Simulation summary

LAK ΔSCF on r²SCAN geometries predicts that a Ta atom (bonded to 4 N at 2.10 to 2.28 Å and 1 O at 2.16 Å; 2.3 Å from the defect's centre; in the electrode's outer plane) at an N vacancy (0.3 Å outside the electrode's outer plane) in a stack of amorphous HfO2 between TaN(001) electrodes with 4.8 more O per nm² (remark: atoms' shifts narrowly missed their lab check; one small model of the interface; the stack has a lower, rebuilt form; includes a wider rearrangement of the stack; atoms move off their sites) has a Ta 4f BE shift vs. the same atom without the defect of -0.69 eV.